Calculated properties

Formula	System	Theory	Remark	Initial-state Ga 1s binding-energy shift (relative to its element's mean in the defect-free film) [eV]	Initial-state Ga 1s binding-energy shift (relative to the same atom without the defect) [eV]
amorphous InGaZnO<sub>4</sub> generated with a cooling rate of 3 K/ps	Ga atom (neighbours O at 1.76, 1.79 and 1.81 Å; nearest metal Zn at 3.10 Å; 2.25 Å from the defect) at an O vacancy (charge +2; the missing O was bonded to 1 In and 2 Ga; nearest metals Ga at 2.2 Å, In at 2.5 Å, Ga at 2.7 Å, Ga at 3.2 Å and In at 3.7 Å)	DFT-r2SCAN	not checked against measurements; a learned potential made the glass; includes a lasting rearrangement of the glass; without the cell's charged background, about 0.2 eV higher per unit of positive charge; with the core hole its sign may differ	0.83	1.06
amorphous indium gallium zinc oxide with an atomic ratio of In:Ga:Zn = 1:3:6	Ga atom (bonded to 4 O; 2.88 Å from the defect) at interstitial H (charge +1; as a hydroxyl; nearest metals Zn at 2.4 Å, Zn at 2.5 Å, Zn at 2.7 Å, Ga at 2.9 Å and In at 2.9 Å)	DFT-r2SCAN	not checked against measurements; a learned potential made the glass; without the cell's charged background, about 0.2 eV higher per unit of positive charge; with the core hole its sign may differ	-0.06	0.12
amorphous Ga2O3	Ga atom (bonded to 5 O; to 4 O without the defect; 2.97 Å from the defect) at interstitial H (charge -1; as a hydroxyl; nearest metals Ga at 2.5 Å, Ga at 2.5 Å, Ga at 2.8 Å, Ga at 3.0 Å and Ga at 3.0 Å)	DFT-r2SCAN	not checked against measurements; a learned potential made the glass; metals trap two of the electrons, and in HSE06 such forms are almost never as stable as charge +1; includes a lasting rearrangement of the glass; without the cell's charged background, about 0.2 eV higher per unit of positive charge; with the core hole its sign may differ	-0.69	-0.44
amorphous indium gallium zinc oxide with an atomic ratio of In:Ga:Zn = 3:1:1	Ga atom (bonded to 5 O; 3.78 Å from the defect) at an O vacancy holding one H (charge -1; as H on metal; the missing O was bonded to 3 In; nearest metals In at 1.8 Å, In at 2.0 Å, In at 2.5 Å, Zn at 2.6 Å and In at 3.6 Å)	DFT-r2SCAN	not checked against measurements; a learned potential made the glass; metals trap two of the electrons, and in HSE06 such forms are almost never as stable as charge +1; without the cell's charged background, about 0.2 eV higher per unit of positive charge; with the core hole its sign may differ	-0.36	-0.12
amorphous indium gallium zinc oxide with an atomic ratio of In:Ga:Zn = 1:3:2	Ga atom (bonded to 5 O; 2.39 Å from the defect) at interstitial H (charge -1; as a hydroxyl; nearest metals Ga at 2.4 Å, Zn at 2.5 Å, In at 3.1 Å, Ga at 3.4 Å and Zn at 3.7 Å)	DFT-r2SCAN	not checked against measurements; a learned potential made the glass; it may ionize in a larger cell; metals trap two of the electrons, and in HSE06 such forms are almost never as stable as charge +1; without the cell's charged background, about 0.2 eV higher per unit of positive charge; with the core hole its sign may differ	-0.05	0.09
amorphous In-Ga-Zn oxide (In:Ga:Zn = 1:2:1)	Ga atom (bonded to 4 O; 3.19 Å from the defect) at interstitial H (charge -1; as a hydroxyl; nearest metals Zn at 2.5 Å, Zn at 2.5 Å, Zn at 2.5 Å, Ga at 3.2 Å and Ga at 3.2 Å)	DFT-r2SCAN	not checked against measurements; a learned potential made the glass; metals trap two of the electrons, and in HSE06 such forms are almost never as stable as charge +1; includes a lasting rearrangement of the glass; without the cell's charged background, about 0.2 eV higher per unit of positive charge; with the core hole its sign may differ	0.23	0.06
amorphous In-Ga oxide (In:Ga = 1:2)	Ga atom (bonded to 4 O; to 5 O without the defect; 1.79 Å from the defect) at an O vacancy (charge +2; the missing O was bonded to 1 In and 2 Ga; nearest metals Ga at 1.8 Å, Ga at 2.2 Å, In at 2.7 Å, Ga at 3.5 Å and Ga at 3.5 Å)	DFT-r2SCAN	not checked against measurements; a learned potential made the glass; includes a lasting rearrangement of the glass; without the cell's charged background, about 0.2 eV higher per unit of positive charge; with the core hole its sign may differ	0.22	-0.12
amorphous indium gallium zinc oxide with an atomic ratio of In:Ga:Zn = 4:2:3	Ga atom (bonded to 4 O; to 5 O without the defect; 2.38 Å from the defect) at interstitial H (charge +1; as a hydroxyl; nearest metals Ga at 2.4 Å, Zn at 2.5 Å, In at 2.5 Å, Zn at 2.7 Å and In at 2.7 Å)	DFT-r2SCAN	not checked against measurements; a learned potential made the glass; without the cell's charged background, about 0.2 eV higher per unit of positive charge; with the core hole its sign may differ	0.05	0.04
amorphous Ga-Zn-O with Ga:Zn = 1:1	Ga atom (bonded to 4 O; 3.09 Å from the defect) at an O vacancy (charge 0; the missing O was bonded to 1 Ga and 2 Zn; nearest metals Ga at 1.4 Å, Zn at 1.6 Å, Zn at 2.2 Å, Ga at 3.1 Å and Ga at 3.5 Å)	DFT-r2SCAN	not checked against measurements; a learned potential made the glass; with the core hole its sign may differ	0.12	-0.01
amorphous Ga-Zn-O with Ga:Zn = 5:1	Ga atom (bonded to 4 O; 3.74 Å from the defect) at an O vacancy (charge 0; the missing O was bonded to 3 Ga; nearest metals Ga at 1.5 Å, Ga at 1.6 Å, Ga at 2.2 Å, Ga at 3.4 Å and Ga at 3.7 Å)	DFT-r2SCAN	not checked against measurements; a learned potential made the glass; with the core hole its sign may differ	0.09	-0.07
amorphous indium gallium zinc oxide with an atomic ratio of In:Ga:Zn = 2:3:1	Ga atom (bonded to 4 O; 2.32 Å from the defect) at an O vacancy (charge +2; the missing O was bonded to 1 In and 2 Ga; nearest metals In at 2.1 Å, Ga at 2.3 Å, Ga at 2.5 Å, Ga at 2.6 Å and Ga at 3.5 Å)	DFT-r2SCAN	not checked against measurements; a learned potential made the glass; without the cell's charged background, about 0.2 eV higher per unit of positive charge; with the core hole its sign may differ	0.27	0.02
amorphous In-Ga-O with In:Ga = 1:1	Ga atom (bonded to 4 O; 3.47 Å from the defect) at an O vacancy (charge +2; the missing O was bonded to 2 In and 1 Ga; nearest metals In at 2.2 Å, In at 2.2 Å, Ga at 2.3 Å, Ga at 3.5 Å and Ga at 3.5 Å)	DFT-r2SCAN	not checked against measurements; a learned potential made the glass; without the cell's charged background, about 0.2 eV higher per unit of positive charge; with the core hole its sign may differ	0.43	0.22
amorphous indium gallium zinc oxide with an atomic ratio of In:Ga:Zn = 2:1:3	Ga atom (bonded to 4 O; 3.52 Å from the defect) at an O vacancy holding two H (charge +2; as one H on metal and a hydroxyl; the missing O was bonded to 1 In and 2 Zn; nearest metals Zn at 1.9 Å, In at 2.2 Å, Zn at 2.4 Å, In at 3.1 Å and Zn at 3.6 Å)	DFT-r2SCAN	not checked against measurements; a learned potential made the glass; without the cell's charged background, about 0.2 eV higher per unit of positive charge; with the core hole its sign may differ	-0.11	0.19
amorphous In-Ga-Zn oxide (In:Ga:Zn = 2:1:1)	Ga atom (bonded to 4 O; 3.48 Å from the defect) (the higher in shift of 2 such) at interstitial H (charge +1; as a hydroxyl; nearest metals Zn at 2.3 Å, Zn at 2.3 Å, In at 2.6 Å, Ga at 2.8 Å and In at 3.0 Å)	DFT-r2SCAN	not checked against measurements; a learned potential made the glass; without the cell's charged background, about 0.2 eV higher per unit of positive charge; with the core hole its sign may differ	0.30	0.07